First-principles data

Q: What does DFT-PBEsol give for Mg4Au5Cu (P4/mmm)?
A: The bulk modulus is 103 GPa.

Task: estimate the DFT-HSE06 result for CaYAuSn (F-43m).
Answer: bulk modulus 60 GPa

Task: estimate the SevenNet-l3i5 (machine-learned potential) result for SiBi3O7 (C2221).
Answer: volume 14 Å³ per atom

Q: What does DFT-r2SCAN give for an Al(Zn) center in ZnN6 (P1) (substitution level 1/4) (remark: doubtful: the cells may differ in a second way, such as a distortion that only some of them made, so their differences needn't come from the stated change)?
A: The lattice constant a is 4.992 Å, the lattice constant b is 6.235 Å, the lattice constant c is 7.202 Å, the mean distance from the doped site to its 4 nearest neighbours is 1.924 Å and the change in volume per atom is -4.942 %.